DFT results

Crystal; Space group; Theory; Result
Ni4Co4Mn; #139; MEAM (force field); "isotropic shear modulus μ (Hill approximation) 78.99 GPa; E_Hill 208.8 GPa; elastic tensor component C11 318.8 GPa; elastic tensor component C12 114.4 GPa; elastic tensor component C13 154.4 GPa; elastic tensor component C33 270.8 GPa"
Ca3SrS2Cl4; #6; PET-OMat-S+D3(BJ) (machine-learned potential); "isotropic shear modulus μ (Hill approximation) 15.20 GPa; E_Hill 38.09 GPa; highest Γ-point phonon frequency of the simulation cell 278.4 cm^-1; mixing energy relative to Ca2SCl2 and Sr2SCl2 in the R-3m structure 7.164 meV per atom; polycrystalline Poisson's ratio ν (Hill average) 0.253"
TaCu2LiSeS3; #8; SevenNet-0 (machine-learned potential); "isotropic shear modulus μ (Hill approximation) 11.01 GPa; E_Hill 28.11 GPa; highest Γ-point phonon frequency of the simulation cell 404.8 cm^-1; mixing energy relative to LiCu2TaSe4 and LiCu2TaS4 in the P-42m structure -1.546 meV per atom; polycrystalline Poisson's ratio ν (Hill average) 0.277; longitudinal wave velocity of the polycrystalline aggregate 2.897 km s⁻¹"
GaAlCu2Se2Te2; #5; PET-OMat-S (machine-learned potential); "isotropic shear modulus μ (Hill approximation) 24.57 GPa; E_Hill 63.91 GPa; highest Γ-point phonon frequency of the simulation cell 316.4 cm^-1; mixing energy relative to CuAlSeTe and CuGaSeTe in the I212121 structure 0.160 meV per atom; polycrystalline Poisson's ratio ν (Hill average) 0.301; longitudinal wave velocity of the polycrystalline aggregate 4.054 km s⁻¹"
SnGe2SiO8; P2/m; MACE-MPA-0+D3(BJ) (machine-learned potential); "isotropic shear modulus μ (Hill approximation) 127.6 GPa; E_Hill 321.4 GPa; highest Γ-point phonon frequency of the simulation cell 827.6 cm^-1; polycrystalline Poisson's ratio ν (Hill average) 0.260; longitudinal wave velocity of the polycrystalline aggregate 8.149 km s⁻¹; transverse sound velocity vt of the polycrystalline aggregate 4.644 km s⁻¹"
Hf4SeSTe6; #156; MACE-MPA-0+D3(BJ) (machine-learned potential); "isotropic shear modulus μ (Hill approximation) 21.87 GPa; E_Hill 51.95 GPa; highest Γ-point phonon frequency of the simulation cell 246.7 cm^-1; mixing energy relative to Hf2SeTe3 and Hf2STe3 in the P-3m1 structure -2.770 meV per atom; polycrystalline Poisson's ratio ν (Hill average) 0.188"
HfY4CN4; #87; PET-OMat-S (machine-learned potential); "isotropic shear modulus μ (Hill approximation) 124.1 GPa; E_Hill 296.9 GPa; elastic tensor component C11 320.9 GPa; elastic tensor component C12 79.73 GPa; elastic tensor component C13 81.24 GPa; elastic tensor component C33 338.8 GPa"
H6SeSBr2; R3m; HSE06+D3; "isotropic shear modulus μ (Hill approximation) 6.85 GPa; E_Hill 17.34 GPa; elastic tensor component C11 32.66 GPa; elastic tensor component C12 12.00 GPa; elastic tensor component C13 10.61 GPa; elastic tensor component C33 9.14 GPa"